Calculated properties

CrSi₈W₃ in C222, orthorhombic by SevenNet-l3i5 (machine-learned potential) → shear modulus (Hill average) 71.76 GPa, Young's modulus (Hill average) 191.2 GPa, highest zone-centre vibration of the computed cell 422.2 cm⁻¹, Poisson's ratio (Hill average) 0.332, longitudinal speed of sound in a polycrystal 5.790 km/s, transverse speed of sound in a polycrystal 2.904 km/s
ordered Hf₀.₇₅Ti₀.₂₅C in Pm3̄m, cubic by PET-OMAD-S (machine-learned potential) → shear modulus (Hill average) 158.2 GPa, Young's modulus (Hill average) 387.5 GPa, elastic constant C11 518.2 GPa, elastic constant C12 92.74 GPa, elastic constant C44 129.5 GPa, Poisson's ratio (Hill average) 0.225
Hg₂S₃TeZn₂ in Cm, monoclinic by SevenNet-0 (machine-learned potential) → shear modulus (Hill average) 14.21 GPa, Young's modulus (Hill average) 38.82 GPa, Poisson's ratio (Hill average) 0.366, longitudinal speed of sound in a polycrystal 3.314 km/s, transverse speed of sound in a polycrystal 1.523 km/s, elastic Debye temperature 173.3 K
LiMgRh₂ in Fm3̄m, cubic by PET-OMat-S (machine-learned potential) → shear modulus (Hill average) 26.63 GPa, Young's modulus (Hill average) 73.56 GPa, elastic constant C11 119.8 GPa, elastic constant C12 94.83 GPa, elastic constant C44 44.02 GPa, Poisson's ratio (Hill average) 0.381
MoV₂ in P3̄m1, trigonal by PET-MAD-S 1.6 (machine-learned potential) → shear modulus (Hill average) 57.35 GPa, Young's modulus (Hill average) 154.5 GPa, elastic constant C11 231.4 GPa, elastic constant C12 120.4 GPa, elastic constant C13 142.7 GPa, elastic constant C33 243.5 GPa
Al₄As₄BSb in Imm2, orthorhombic by DFT-r2SCAN → shear modulus (Hill average) 45.54 GPa, Young's modulus (Hill average) 114.1 GPa, Poisson's ratio (Hill average) 0.253, Vickers hardness (empirical estimate) 6.876 GPa, longitudinal speed of sound in a polycrystal 5.837 km/s
AuF₅Sr in P1̄, triclinic by DFT-PBEsol → shear modulus (Hill average) 12.12 GPa, Young's modulus (Hill average) 30.45 GPa, Poisson's ratio (Hill average) 0.256, longitudinal speed of sound in a polycrystal 2.673 km/s, transverse speed of sound in a polycrystal 1.531 km/s
Cu2HgPbTe4 in I-42m by PET-OMAD-S (machine-learned potential) → shear modulus (Hill average) 13.35 GPa, Young's modulus (Hill average) 36.57 GPa, elastic constant C11 57.92 GPa, elastic constant C12 41.12 GPa, elastic constant C13 41.11 GPa, elastic constant C33 58.68 GPa
Br₆InSeTl in I4̄, tetragonal by DFT-PBEsol → shear modulus (Hill average) 4.85 GPa, Young's modulus (Hill average) 13.42 GPa, highest zone-centre vibration of the computed cell 213.9 cm⁻¹, Poisson's ratio (Hill average) 0.383, longitudinal speed of sound in a polycrystal 2.161 km/s, transverse speed of sound in a polycrystal 0.942 km/s
BaN₄SrTi₂ in P4mm, tetragonal by PET-OMat-S (machine-learned potential) → shear modulus (Hill average) 48.43 GPa, Young's modulus (Hill average) 126.9 GPa, elastic constant C11 171.8 GPa, elastic constant C12 144.2 GPa, elastic constant C13 68.35 GPa, elastic constant C33 136.0 GPa
Bi₂CdK₄ in R3̄m, rhombohedral by DFT-PBEsol → shear modulus (Hill average) 5.44 GPa, Young's modulus (Hill average) 14.16 GPa, elastic constant C11 22.03 GPa, elastic constant C12 6.72 GPa, elastic constant C13 5.53 GPa
CuHfW in P4/nmm, tetragonal by PET-MAD-S 1.6 (machine-learned potential) → shear modulus (Hill average) 77.51 GPa, Young's modulus (Hill average) 200.4 GPa, elastic constant C11 253.8 GPa, elastic constant C12 112.3 GPa, elastic constant C13 115.4 GPa, elastic constant C33 255.3 GPa
NbRh₇ in Fm3̄m, cubic by GFN1-xTB (tight binding) → shear modulus (Hill average) 127.7 GPa, Young's modulus (Hill average) 318.4 GPa, elastic constant C11 347.4 GPa, elastic constant C12 140.4 GPa, elastic constant C44 146.9 GPa, Poisson's ratio (Hill average) 0.247
CdF₁₀HgIn₂ in P1̄, triclinic by SevenNet-0 (machine-learned potential) → shear modulus (Hill average) 12.63 GPa, Young's modulus (Hill average) 32.47 GPa, Poisson's ratio (Hill average) 0.286, longitudinal speed of sound in a polycrystal 2.861 km/s, transverse speed of sound in a polycrystal 1.567 km/s, elastic Debye temperature 202.7 K
AsGaIn₂P₂ in C2, monoclinic by PET-OMAD-S+D3(BJ) (machine-learned potential) → shear modulus (Hill average) 31.52 GPa, Young's modulus (Hill average) 82.14 GPa, highest zone-centre vibration of the computed cell 354.4 cm⁻¹, energy of mixing from Ga3P2As and In3P2As in the C222 structure 7.861 meV/atom, Poisson's ratio (Hill average) 0.303, Vickers hardness (empirical estimate) 4.760 GPa
Ga3AlSbAs3 in P3m1 by GFN1-xTB (tight binding) → shear modulus (Hill average) 25.98 GPa, Young's modulus (Hill average) 67.76 GPa, elastic constant C11 95.04 GPa, elastic constant C12 42.48 GPa, elastic constant C13 31.13 GPa, elastic constant C33 119.3 GPa